## Al5CuLa in No. 123
DFT (LDA) results
atomic volume: 18.5 Å3/atom

## PtNb4 in No. 69
DFT (r2SCAN) results
atomic volume: 17.4 Å3/atom

## Na2SiS3 in No. 36, on the lattice of Ag2SiS3
DFT-PBEsol results
computed bandgap energy: 2.91 eV

## HfZrO4 in Pmn21, +3% uniaxial strain along [100]
DD-r²SCANH results
computed minimum direct band gap: 5.479 eV

## InZn2MgCa in No. 119
HSE03 results
atomic volume: 22.8 Å3/atom

## Ga3Cu3S3Te2Se in No. 157
r²SCAN+D3(BJ) results
computed bandgap energy: 0.00 eV

## Zr3Hf2N4 in No. 164
r²SCAN+SOC results
enthalpy of formation: -1.73 eV per atom

## Pt2TiZrSi2 in No. 115, -0.8% biaxial strain in the (100) plane
DFT (r2SCAN) results
static dielectric constant κ: 20.4

## Cu3V in No. 225
r²SCAN+rVV10 results
density of states N(E) averaged over approximately EF ± 0.2 eV: 0.532 states/eV per atom
Fermi velocity averaged over the Fermi surface: 2.944 10⁵ m/s

## Mo3Sb in No. 223
hybrid DFT (HSE06) results
Poisson's ratio (Voigt–Reuss–Hill average): 0.299
speed of sound (longitudinal, polycrystalline): 6.224 km s⁻¹
aggregate shear-wave velocity VS: 3.335 km s⁻¹
elastic-constant Debye temperature TD: 438.1 K

## MgBeSi2P4 in I-4
HSE12 results
average electron effective mass: 0.35 m₀

## MnTiTe4 in No. 164, at 0.5 GPa
DFT (r2SCAN) results
density of states N(E) averaged over approximately EF ± 0.2 eV: 0.493 states/eV per atom
spin polarization around the Fermi energy: 52.19 %
largest atomic spin magnetic moment: 3.603 μB